Calculated properties

Calculations on triclinic BiMgO(AsO₄) [P1̄] with r2SCAN yield an effective mass mn* for electrons 19° away from [101̄] of 0.70 m0, an effective mass mn* for electrons 6° away from [101] of 0.96 m0 and an effective electron mass at 5° to the b* axis of 4.2 m0.
With r2SCAN+rVV10, we obtain for orthorhombic CaAu₂GeSe₄ [I222] an electron effective mass along b of 0.35 m0, an electron effective mass along the a axis of 0.43 m0 and an electron mass parallel to the c-axis of 0.60 m0.
With r2SCAN+rVV10, we obtain for monoclinic CsPuGeS₃ [P2₁/m] an electron effective mass along b of 0.19 m0, an electron effective mass at 10° from the a axis of 8.9 m0 and an electron effective mass me* at 10° from the (001) normal of 19 m0.
Calculations on Ba3CdSb2O9 [P-3m1] with r2SCAN yield a mn* parallel to the (001) plane of 0.21 m0 and an electron mass parallel to the c-axis of 0.24 m0.